First-principles data

r2SCAN meta-GGA gives intermetallic ZnIn₅Ga₄ in C2/m a computed bandgap energy of 0.0 eV.
HSE12 predicts that the (001) face of titanium molybdenum germanide Ti₂MoGe₆ in C222 (t_film = 13.4 Å) has a computed bandgap energy of 0.0 eV.
HSE06 hybrid DFT predicts that intermetallic Cu₃AuIn₅Sn₃ in Cm has a computed bandgap energy of 0.0 eV.
TM gives the hafnium tin germanide Hf₆Sn₂Ge in P6̄2m a computed bandgap energy of 0.0 eV.